{"compound": "amorphous InGaZnO4 of low density (5.24 g/cm³)", "system": "O atom (neighbours Zn at 1.91 Å (which has 3 O), Ga at 1.91 Å (3 O), Zn at 1.92 Å (4 O), Zn at 2.11 Å (4 O); 2.74 Å from the defect) at an O vacancy (charge 0; the missing O was bonded to 1 In, 1 Ga and 1 Zn; nearest metals In at 1.4 Å, Ga at 1.4 Å, Zn at 2.6 Å, Zn at 3.4 Å and Zn at 3.5 Å)", "method": "HSE06 ΔSCF on r2SCAN geometries", "remark": "not checked against measurements; a learned potential made the glass", "core-level O 1s binding-energy shift (relative to its element's mean in the defect-free film) [eV]": 0.37}